Compound & Space group & Theory & Magnetic anisotropy constant [MJ/m³] & Magnetic anisotropy energy [meV per magnetic atom] \\
\hline
eldfellite (NaFe(SO$_4$)$_2$) & - & r2SCAN+SOC & 0.059 & 0.054 \\
Co3 Fe13 & P4/mmm & r2SCAN+SOC & -0.026 & -0.0019 \\
Al2 B2 Fe1 & P4/mbm & r2SCAN+SOC & 0.063 & 0.019 \\
Fe4 Si4 Ti3 & Immm & r2SCAN+SOC & 0.11 & 0.025 \\
FeNi4Pt4 & I4/mmm & r2SCAN+SOC & -0.87 & -0.13 \\